{"compound": "trigonal SrPbTeO₆", "space_group": "P312", "method": "rev-vdW-DF2", "orientationally averaged effective hole mass (harmonic average) [m_0]": 4.363}
{"compound": "monoclinic Cs₂CN₂", "space_group": "C2/m", "method": "mBJ", "remark": "doubtful", "orientationally averaged effective hole mass (harmonic average) [m_0]": 2.268}
{"compound": "monoclinic AuSbO₂", "space_group": "P2₁/m", "method": "AM05", "orientationally averaged effective hole mass (harmonic average) [m_0]": 1.382, "largest normal-mode wavenumber at the simulation cell's Brillouin-zone center [1/cm]": 602.2}
{"compound": "rhombohedral HgMg₃Te₃Se", "space_group": "R3m", "method": "MS0", "orientationally averaged effective hole mass (harmonic average) [m_0]": 0.337, "HgMg₃Se₄–HgMg₃Te₄ mixing energy (P-43m endmembers as reference) [meV per atom]": 8.936}
{"compound": "ScInN2", "space_group": "P3m1", "method": "DFT-LDA", "remark": "doubtful", "orientationally averaged effective hole mass (harmonic average) [m_0]": 0.698}
{"compound": "hexagonal AuCuGa₂O₄", "space_group": "P-6m2", "method": "WC", "remark": "doubtful: the gap is so narrow that the bands may be inverted", "orientationally averaged effective hole mass (harmonic average) [m_0]": 0.476}
{"compound": "Sn4S7Te", "space_group": "R3m", "method": "DFT (PBEsol)", "remark": "doubtful: the gap is so narrow that the bands may be inverted", "orientationally averaged effective hole mass (harmonic average) [m_0]": 0.789}
{"compound": "KBa2AsO5", "space_group": "Immm", "method": "DFT (PBEsol)", "remark": "doubtful", "orientationally averaged effective hole mass (harmonic average) [m_0]": 2.221}